Calculated properties

1. Nb5V in C2/m, (110) surface, 6.1 Å film: HISS+SOC work function φ 3.46 eV
2. SmTl$_3$(111) surface in Pm-3m, 5.5 Å film: r2SCAN+SOC near-Fermi-level density of states (DOS, window half-width ≈ 0.2 eV) 1.998 states/eV per atom, maximum atom-resolved spin moment 5.454 μB, max. abs. orbital moment on a single atom 0.620 μB
3. GdPd$_2$O$_4$ in I4$_1$/a, $\mathrm{B_{i}}^{0}$ center, 28-atom cell, from the pure elements: DFT-HSE06 (remark: doubtful: it includes the strain energy of another functional's geometry) defect formation enthalpy ΔH$_f$ -3.40 eV
4. BaPb3 in R-3m, (0001) surface, 14.2 Å film: DFT (LDA) (remark: doubtful: it includes the strain energy of another functional's geometry) surface energy 0.48 J/m2
5. B1 gallium(III) nitride(110) surface, 10.5 Å film: optB88-vdW work function φ 4.88 eV [experiment: GaN (P63mc): work function 4.1 eV]
6. SiSbSe$_3$, two-dimensional structure: DFT-HSE06 VBM depth below vacuum 5.84 eV
7. Pb$_2$CdSeTe$_2$(110) surface in C2/m, 4.2 Å film: DFT-r2SCAN electron affinity χ 3.25 eV
8. TiWN(110) surface in I4$_1$md, 4.5 Å film: DFT (LDA) (remark: doubtful: it includes the strain energy of another functional's geometry) surface energy 3.29 J/m2
9. Sr$_6$Al$_3$GaAs$_8$ in P1: DFT-HSE06 ρ 4.360 g cm⁻³, average nearest-neighbour interatomic distance 2.680 Å, a-axis lattice constant 6.834 Å, b lattice parameter 8.568 Å, c-axis lattice parameter 8.573 Å, average nearest-neighbor distance around Ga (CN = 4) 2.513 Å
10. SrMg4 in I4/m, (110) surface, 10.2 Å film: HISS near-Fermi-level density of states (DOS, window half-width ≈ 0.2 eV) 0.629 states/eV per atom
11. Sr$_4$PSbCl$_2$ in P2/m: DFT-PBEsol shear sound speed (polycrystalline) 2.097 km/s, θ$_D$ from elastic constants 220.1 K
12. CaBiS2Cl in C2/m, Ge substituting for Bi, 1 in 6: RS-DDH computed occupied-unoccupied gap 1.648 eV, net spin magnetic moment per cell 1 μB, maximum atom-resolved spin moment 0.279 μB
13. Co$_3$Pt$_2$Cu$_3$ in Pmmm, $\mathrm{Co_{Cu}}^{0}$ center (next to 4 Co, 4 Cu and 4 Pt), 32-atom cell: DFT-PBEsol mean outward NN displacement Δr around the defect -0.018 Å, maximum host-atom displacement Δr$_{max}$ 0.057 Å
14. Ga$_2$GeO$_5$ in Pnnm, $\mathrm{W_{Ge}}$ center, 1 in 4: DD-PBE0 computed largest gap near E$_F$ 3.303 eV, computed occupied-unoccupied gap 2.047 eV, net spin magnetic moment per cell 2 μB
15. Cr$_2$Ag$_2$SbS$_6$(010) surface in C2/m, 5.4 Å film: DFT-PBEsol maximum atom-resolved spin moment 2.446 μB
16. beta-gallium monosulfide, $\mathrm{Hf_{Ga}}$ center, 1 in 16: r2SCAN+D3(BJ) net spin magnetic moment per cell 1 μB, maximum atom-resolved spin moment 0.260 μB
17. Ti$_4$CuAl$_5$ in P3m1, $\mathrm{Vac_{Al}}^{0}$ center (site 4 of 5), 40-atom cell, from the pure elements: DFT-HSE06 (remark: doubtful: it includes the strain energy of another functional's geometry) defect formation enthalpy ΔH$_f$ 2.25 eV
18. HfPdAgIn in F-43m, Si substituting for In, 1 in 8: DFT-HSE06 substitution energy E$_{sub}$ 0.53 eV
19. NbMoS$_3$Se in P1, $\mathrm{Sb_{Se}}$ center, 1 in 6: DFT-r2SCAN near-Fermi-level density of states (DOS, window half-width ≈ 0.4 eV) 0.410 states/eV per atom
20. Co$_2$NiAgAl$_4$(100) surface in Cmmm, 9.1 Å film: DFT-r2SCAN surface energy 1.84 J/m2
21. BeHgZn2Te4 in I-4: PBEsol+D3(BJ) computed largest gap near E$_F$ 1.002 eV, computed occupied-unoccupied gap 1.002 eV
22. Ca$_2$SnS$_2$O$_2$ in Pbam: DFT-HSE06 average volume per atom 18.0 Å3/atom
23. scheelite-type SrMoO4 in I41/a, Cd substituting for Sr, 1 in 4: DFT-r2SCAN substitution energy E$_{sub}$ 5.35 eV
24. MgSnSb2 in I-42d, In substituting for Mg, 1 in 10: MACE-MPA-0 (machine-learned potential) substitution energy E$_{sub}$ 0.35 eV